* two-atom system of uncharged Co and Cd in free space, energies in the center-of-mass system, classical scattering by the repulsive branch of the lowest state identified: scalar-relativistic LDA (remark: not checked against measurements) momentum-transfer cross section (at 100 eV) 4.22 Å², momentum-transfer cross section (at 300 eV) 2.62 Å², momentum-transfer cross section (at 1000 eV) 1.42 Å², momentum-transfer cross section (at 3000 eV) 0.771 Å²
* the aqueous cleavage of the Sn-N bond of Sn(OH)3-NHSn(OH)3 (a cluster model of the oxidised surface of a nitride of Sn) by HF with H3O⁺, 3 further explicit waters, etchant at 1 mol/L, its parts already together, a path on which the metal first binds the new group: PBE0-D3(BJ)/SMD//B3LYP-D4 (remark: this method missed its lab check; the metal has fewer neighbors than in many solids, so may react far more easily than its film; the metal may hold too few waters; ωB97M-V's barriers on metals are below measured ones; forms with a further bridge, which can be much lower, were left out) Gibbs energy barrier at 25 °C (largest rise from the reactants or any minimum reached first) 72.0 kJ/mol, log10 of the Eyring rate per bond in s⁻¹ (25 °C, 1 mol/L of preassociated etchant) 0.2
* single-layer SnS with the SnS structure, optimized from a polar starting geometry: GGA-PBEsol (remark: not checked against measurements) lattice constant along the armchair axis 4.088 Å, lattice constant along the zigzag axis 4.045 Å, thickness between its outer atomic planes 2.83 Å, polar displacement of the metals along the armchair axis 0.146 Å, in-plane 2D polarization 138 pC/m, effective charge of a metal atom over its polar displacement 4.9 e
* amorphous InGaZnO4 of low density (5.53 g/cm³), In atom (bonded to 5 O; 3.29 Å from the defect) at an O vacancy holding two H (charge 0; as two H on metals; the missing O was bonded to 1 In, 1 Ga and 1 Zn; nearest metals Zn at 2.6 Å, In at 2.6 Å, Ga at 2.7 Å, Zn at 2.9 Å and Zn at 3.2 Å): LAK on r2SCAN geometries (remark: such values missed their lab check, which had only other elements; a learned potential made the glass) quadrupole coupling C_Q of ¹¹⁵In 248 MHz
* α-cristobalite SiO2(101) surface with 4.9 single silanol groups per nm², C atom (in C6H20HfLaN3O2; bonded to 3 H, N and La) of the adsorbed product of the step La-O-H* + Hf(NMe2)4 → La-O-Hf(NMe2)3* + HNMe2 (earlier: LaCp3 binds at O-H and loses Cp as CpH, then H2O replaces the grafted group's Cp with OH, releasing CpH (twice)), adsorbed at a surface density of 0.61 × 10¹⁴ per cm²: r2SCAN ΔSCF on r2SCAN+rVV10 geometries (remark: its lab check passed, but had no case like this; the product may have lower forms; less sure, as electrons probably drifted into a level that the hole pulls down) core-level C 1s binding energy (from the vacuum level of the adsorbate-free surface, calibrated to one measured line) 291.75 eV
* O vacancy next to 2 substitutional N on 2 neighboring O sites, near the interface of amorphous HfO2 on amorphous InGa3Zn2O8, 0.7 angstroms inside the InGa3Zn2O8 (amorphous) from interface 1: r²SCAN (remark: one site in one model; one charge is only metastable; the defect moves or rebonds away from this site; includes a wider rearrangement of the stack; the same calculation in HSE06 missed its lab check) transition level above valence band of amorphous InGa3Zn2O8 (0/-1) 5.00 eV, transition level above valence band of amorphous InGa3Zn2O8 (0/-2) 3.46 eV
* the reaction Al(N(CH3)2)2(Cp)* → Al(N(CH3)2)(Cp)* + N(CH3)2* on Al/Ni-terminated NiAl(110): rev-vdW-DF2 (remark: this method puts whole depositions too far uphill) reaction energy (each species adsorbed separately) 0.19 eV
* F⁻ attack on an YCl2(H2O)-OY(OH)2(H2O) cluster representing Y2O3 with Y–O bond rupture in aqueous medium, 1 M etchant, 3 more waters treated explicitly, bond from the metal to the incoming group forms first: r2SCAN-D4/SMD//B3LYP-D4 (remark: this method missed its lab check; the metal has fewer neighbors than in many solids, so may react far more easily than its film; the metal may hold too few waters; ωB97M-V's barriers on metals are below measured ones; forms with a further bridge, which can be much lower, were left out) Gibbs energy barrier at 25 °C (largest rise from the reactants or any minimum reached first) 46.3 kJ/mol, log10 of the Eyring rate per bond in s⁻¹ (25 °C, 1 mol/L of etchant) 4.7
* bare Ru(0001), reaction Ru(acac)2(CO)2 → Ru(acac)(CO)2* + acac* (Ru(acac)2(CO)2 = bis(acetylacetonato)dicarbonylruthenium) at a full inhibitor layer of (dimethylamino)trimethylsilane (bound by SiMe3(NMe2) → SiC5H14N* + ½ H2; 1.9 per nm²), 1.57 nm² cell: optB88-vdW//r2SCAN+rVV10 (remark: not checked against measurements; from a constrained structure, not a true saddle; the inhibitors move aside, over an unknown barrier) transition-state energy (relative to the separated reactants) 0.13 eV, activation barrier (from the adsorbed state) 1.20 eV, shift of the transition-state energy by the inhibitor (inhibited less uninhibited surface, each at its best site) 2.74 eV
* gaseous InCl2(dmae), name: dichloro(2-dimethylaminoethoxo)indium: ωB97X-D3(BJ) In-Cl distance (center to ligand) 2.321 Å, In-O distance 2.007 Å, In-N distance 2.266 Å, Cl-In-Cl angle 116 degrees, smallest Cl-In-N angle 105 degrees, largest Cl-In-N angle 106 degrees
* gaseous ScCl, name: scandium monochloride: PBE0-D3(BJ)//ωB97X-D3(BJ) (remark: not checked against measurements; a ground state's spin is unsure; not a one-electron transition, so may not be a spectrum's first strong band) vertical ionization energy 6.43 eV
* a-SiOCN containing 11 at.% H (Si40O40N18C10H14 cell), one H2 molecule, migration bottleneck in a single cell, within a ring of 8 Si, 2 C, 1 N and 5 O, nearest atom of the unperturbed glass 2.1 Å from the center, H–O the shortest contact at 2.16 Å: transition-state theory on r2SCAN+rVV10 (remark: not checked against measurements; the glass is a bond-switching model; uncertain by an order of magnitude or more; a real film may be far more permeable) log10 of the permeability in mol/(m s Pa) (that cell's, dilute gas, 25 °C) -20.0, log10 of the permeability in mol/(m s Pa) (that cell's, dilute gas, 200 °C) -17.4, log10 of the permeability in mol/(m s Pa) (that cell's, dilute gas, 400 °C) -16.0
* Mg-doped antipolar orthorhombic Pbca Hf0.5Zr0.5O2 with 3.12% Mg on the cation sites and 1.56% charge-compensating O vacancies on the O sites, epitaxial constraint: polar phase (001), biaxial strain -2%, orientation of lowest energy for this phase, 1 SQS, Zr16Hf15MgO63: r2SCAN+rVV10 (remark: not checked against measurements) shortest edge of the pseudocubic cell 4.937 Å, middle edge of the pseudocubic cell 5.137 Å, longest edge of the pseudocubic cell 5.244 Å
* clean Cu(111), intact adsorbed TaF5, adsorbed at a surface density of 1.14 × 10¹⁴ per cm²: r2SCAN on r2SCAN+rVV10 geometries work function with the adsorbate 5.33 eV
* GaN(0001), with OH on three in four of the top Ga atoms and H2O on the rest, after replacing 8.6 OH per nm² by Cl, reaction OH(surface) + 1/2 Cl2(g) → Cl(surface) + 1/2 O2(g) + 1/2 H2(g), 1.05 nm² cell: RPBE//r2SCAN+rVV10 (remark: not checked against measurements; a rebuilt layer, which a real surface needn't reach; the polar slab has an unscreened field; the starting surface has a lower form) mean reaction energy (from zero up to this coverage) 1.26 eV
* bare CoSi2(111), ending in a Si-Co-Si trilayer, surface Si atom (bonded to 3 Co and 2 Si, and to F of the adsorbate; level with the adsorbate-free surface's top heavy atom; one of 2 alike) beside intact adsorbed TiF4, coverage 0.91 per nm²: r2SCAN ΔSCF on r2SCAN+rVV10 geometries (remark: its lab check passed, but had no case like this) core-level Si 2p3/2 binding energy (from the Fermi level, calibrated to one measured line) 99.83 eV, core-level Si 2p3/2 binding-energy shift (relative to the substrate's own line) 0.44 eV, initial-state part of the Si 2p3/2 shift (relative to the substrate's own line) 0.41 eV, final-state (screening) part of the Si 2p3/2 shift (relative to the substrate's own line) 0.03 eV